DFT results

Calculations on a (100) slab of B27 TiSi (12.9 Å film) with PBE+D2 (remark: doubtful: it includes the strain energy of another functional's geometry) yield a surface energy per unit area of 2.82 J m⁻².

Calculations on a (010) slab of SnSi2N4 in P21/m (6.1 Å film) with r2SCAN yield a surface energy per unit area of 2.11 J m⁻².

Calculations on the (0001) surface of ilmenite NiTiO3 in R-3 (4.5 Å film) with rigid-ion Morse (force field) (remark: not the ground state) yield a surface energy per unit area of 2.41 J m⁻².

With LDA, we obtain for the (001) surface of PdAu2 in I4/mmm (17.8 Å film) a surface energy per unit area of 1.46 J m⁻².

Calculations on a (001) slab of WSBr in F-43m (10.1 Å film) with PET-OMat-S (machine-learned potential) yield a surface energy per unit area of 0.20 J m⁻².

Calculations on a (100) slab of Fe2Co in Fmmm (7.0 Å film) with PBEsol yield a surface energy per unit area of 2.92 J m⁻².

With r2SCAN, we obtain for a (100) slab of tetragonal HfH2 (8.7 Å film) (remark: doubtful: it includes the strain energy of another functional's geometry) a surface energy per unit area of 2.08 J m⁻².

With LDA, we obtain for a (110) slab of MoRuSi in F-43m (10.2 Å film) (remark: doubtful: it includes the strain energy of another functional's geometry) a surface energy per unit area of 2.79 J m⁻².

Calculations on a (110) slab of zincblende AlN (6.2 Å film) with revPBE+D3(BJ) (remark: doubtful: it includes the strain energy of another functional's geometry) yield a surface energy per unit area of 2.89 J m⁻².

Calculations on a (100) slab of ordered Hf0.5Zr0.5O2 in C2/m (11.8 Å film) with MACE-MPA-0 (machine-learned potential) (remark: doubtful: the cell's symmetry or starting geometry may have kept it from a lower structure) yield a surface energy per unit area of 0.70 J m⁻².

With PBEsol, we obtain for a (010) slab of ordered Sc0.75In0.25N in C2/m (6.4 Å film) a surface energy per unit area of 2.38 J m⁻².

Calculations on the (0001) surface of Mn3Sn in P63/mmc (4.2 Å film) with PBE (remark: doubtful: it includes the strain energy of another functional's geometry) yield a surface energy per unit area of 1.38 J m⁻².